{"compound": "ZrMnPd6", "space_group": "P4/mmm", "method": "LDA", "average volume per atom [Å^3/atom]": 14.6}